Pt7Fe3 [C2/m] was studied in r²SCAN, where its average volume of iron atoms by Bader partitioning equals 9.7 Å³ and its average volume of platinum atoms by Bader partitioning equals 16.7 Å³.

Sn4TeS3 [Pm] was studied in r2SCAN+rVV10, where its average volume of tin atoms by Bader partitioning equals 24.1 Å³, its average volume of tellurium atoms by Bader partitioning equals 34.9 Å³ and its average volume of sulfur atoms by Bader partitioning equals 27.7 Å³.